| Compound | Space group | Functional | Remark | Result |
|---|---|---|---|---|
| ReBr2Cl2 | C2/m | r²SCAN+rVV10 shifted to the HSE06 gap | - | n_∞ 2.44; high-frequency dielectric constant ε_∞ 5.94; optical constant n at 589 nm 2.75; double refraction at long wavelengths 0.316; birefringence at a wavelength of 589 nm 0.494; absorption threshold for vertical transitions at α = 1 μm⁻¹ 2.38 eV |
| intermetallic SrAu6Zn6 | Immm | r2SCAN meta-GGA | metallic, and in good metals electrons carry most of the heat | Pugh's ductility index (B/G) 5.28; speed of longitudinal sound waves 3.24 km/s; transverse speed of sound 1.26 km/s; average sound speed v_avg 1.43 km/s; Debye temperature 165 K; minimum lattice contribution to the thermal conductivity 0.48 W/(m·K) |
| CuIrTaO6 (copper iridium tantalum oxide) | Pc | r²SCAN+U | - | heat of formation -1.72 eV atom⁻¹ |
| RaCaSn | Pnma | r2SCAN meta-GGA | - | electron effective mass along [010] 0.15 m0; conduction-band effective mass along c 0.46 m0; a-axis electron effective mass 0.76 m0 |
| intermetallic ScVPd6 | P4/mmm | r2SCAN meta-GGA | - | ⟨V_Bader⟩(Sc) 9.8 Å^3; ⟨V_Bader⟩(V) 10.2 Å^3; ⟨V_Bader⟩(Pd) 16.8 Å^3 |
| intermetallic Ca7Pd4Sn13 | P4/m | r2SCAN meta-GGA | - | heat of formation -0.64 eV atom⁻¹ |
| intermetallic Sc2Zn3In3 | Pmmm | r2SCAN meta-GGA | - | unscreened Drude plasma energy 5.45 eV; minimum unscreened plasma energy over polarizations 5.19 eV; lowest plasmon excitation energy 12.69 eV; plasmonic quality factor −ε_1/ε_2 at 633 nm 0.01; solar absorptance of an opaque sample 38 %; daylight transmittance of a 10 nm film 16 % |
| intermetallic Ni4Zn3In | R-3m | r2SCAN meta-GGA | - | volume per atom 12.5 A^3/atom |